First-principles data

Ca5ZnO6 (space group C2/m) by r2SCAN meta-GGA -> density ρ 3.84 g/cm³, E_hull (compound itself excluded from the hull) 57 meV atom⁻¹, E_coh per atom 5.30 eV atom⁻¹
β-MoZnO4 by r2SCAN meta-GGA -> density ρ 5.72 g/cm³, E_hull (compound itself excluded from the hull) -26 meV atom⁻¹, E_coh per atom 5.06 eV atom⁻¹ [measured: MoZnO4 (P-1): density 4.34 g/cm³]
IrNiGe2 (space group Pmc2_1, No. 26) by r2SCAN meta-GGA -> density ρ 11.36 g/cm³, E_hull (compound itself excluded from the hull) 27 meV atom⁻¹, E_coh per atom 5.19 eV atom⁻¹, D(E_F) 0.29 per eV per atom
YNaO2 (space group R-3m, No. 166) by r2SCAN meta-GGA -> density ρ 4.33 g/cm³, E_hull (compound itself excluded from the hull) 10 meV atom⁻¹, E_coh per atom 5.76 eV atom⁻¹
SnZnCu2Te2Se2 (space group C2, No. 5) by r2SCAN meta-GGA -> density ρ 5.82 g/cm³, E_hull (compound itself excluded from the hull) 41 meV atom⁻¹, E_coh per atom 3.12 eV atom⁻¹
CoSbSe (space group P2/m) by DFT-LDA -> density ρ 8.08 g/cm³, E_hull (compound itself excluded from the hull) 99 meV atom⁻¹, D(E_F) 0.56 per eV per atom [measured: CoSbSe (marcasite type, Pnnm): density 7.68 g/cm³ (298 K, X-ray density)]
Cd (space group Fm-3m) by r²SCAN+rVV10 -> density ρ 8.83 g/cm³, E_coh per atom 1.31 eV atom⁻¹, D(E_F) 0.337 per eV per atom [measured: Cd (P63/mmc): cohesive energy 111.8 kJ/mol (heat of sublimation); Cd (hcp, P63/mmc): density 8.64 g/cm³ (293 K)]
Ca7CuNb8F48 (space group P-1) by r2SCAN meta-GGA -> density ρ 2.91 g/cm³, E_hull (compound itself excluded from the hull) 57 meV atom⁻¹, E_coh per atom 5.27 eV atom⁻¹, D(E_F) 0.34 per eV per atom
Sn11PtBa4O16 (space group Pm, No. 6) by r2SCAN meta-GGA -> density ρ 6.08 g/cm³, E_hull (compound itself excluded from the hull) 185 meV atom⁻¹, E_coh per atom 4.72 eV atom⁻¹
NbSe7F48 (space group R-3, No. 148) by HSE06+D3 -> density ρ 3.11 g/cm³, E_hull (compound itself excluded from the hull) 39 meV atom⁻¹
NbZr2C3 (space group P-3m1, No. 164) by r2SCAN meta-GGA -> density ρ 6.95 g/cm³, E_hull (compound itself excluded from the hull) 4 meV atom⁻¹, E_coh per atom 7.67 eV atom⁻¹, D(E_F) 0.26 per eV per atom
Zr2GeSi (space group P-6m2), no spin by r2SCAN meta-GGA -> density ρ 5.38 g/cm³, E_coh per atom 5.42 eV atom⁻¹, D(E_F) 0.246 per eV per atom